Simulation summary

DFT-r2SCAN predicts that ordered GeS0.25Se0.5Te0.25 in Pm (+1% biaxial strain in the (001) plane) has a calculated Eg (direct) of 0.876 eV.
DFT (LDA) predicts that Mn6GaSn in P-6m2 (spins ferromagnetic) has a density of states within about 0.2 eV of the Fermi energy of 1.502 states/eV per atom, a spin polarisation near the Fermi level of 61.48 % and a maximum local spin moment of 1.189 Bohr magnetons.
DFT-r2SCAN predicts that silicon dioxide (SiO2) in P6_522 has a ΔEf of -3.00 eV per atom. As measured, SiO2 (low quartz (α-quartz), P3121) has a formation enthalpy of -910.9 kJ/mol (298 K).
DFT-PBEsol gives tantalum arsenide (TaAs) in I4_1md (+1.5% biaxial strain in the (110) plane) an out-of-plane strain normal to (110) of -0.613 %.